First-principles data

Within r2SCAN with a full core hole, an O atom (of a hydroxyl; neighbours In at 2.23 Å (which has 6 O), In at 2.25 Å (6 O), In at 2.36 Å (6 O); H at 0.989 Å; 0.99 Å from the defect) at interstitial H (charge +1; as a hydroxyl; nearest metals In at 2.6 Å, In at 2.7 Å, In at 2.8 Å, In at 2.9 Å and In at 3.0 Å) in amorphous In-Ga-O with In:Ga = 3:1 (remark: such values missed their lab check; a learned potential made the glass; includes a lasting rearrangement of the glass) is found to have a shift of the onset of the O K-edge absorption (relative to the same atom without the defect) of 1.93 eV and a shift of the centroid of the O K-edge absorption (relative to the same atom without the defect) of 1.17 eV.

An H atom (neighbours In at 1.78 Å (which has 4 O), Zn at 1.88 Å (4 O); nearest O at 2.52 and 2.63 Å) at an O vacancy holding one H (charge -1; as H on metal; the missing O was bonded to 3 In and 1 Zn; nearest metals In at 2.0 Å, In at 2.1 Å, Zn at 2.3 Å, In at 2.5 Å and Zn at 3.3 Å) in amorphous multicomponent oxide with In, Ga and Zn cations in a mole ratio of 2:1:1 was studied in LAK on r2SCAN geometries (remark: such values missed their lab check, which had only other elements; a learned potential made the glass; it may ionize in a larger cell; metals trap two of the electrons, and in HSE06 such forms are almost never as stable as charge +1; includes a lasting rearrangement of the glass), where its quadrupole coupling C_Q of ²H equals 0.055 MHz and its field-gradient asymmetry η equals 0.26.

Within HSE06 on r2SCAN geometries, an O atom (bonded to 1 In, 1 Ga and 1 Zn; 3.89 Å from the defect) at an O vacancy (charge 0; the missing O was bonded to 2 Ga and 2 Zn; nearest metals Ga at 1.5 Å, Ga at 1.6 Å, Zn at 2.5 Å, Zn at 3.3 Å and Zn at 3.6 Å) in amorphous InGaZnO4 of low density (5.24 g/cm³) (remark: such values missed their lab check; a learned potential made the glass) is found to have a quadrupole coupling C_Q of ¹⁷O of 4.34 MHz.

The Zr_{i} defect in diamond cubic silicon (charge +1, spin 3/2, about Td symmetry) was studied in PBEsol on HSE06 geometries, where its net spin on all the Si atoms equals 2.44 electrons and its net spin on all the Zr atoms equals 0.56 electrons.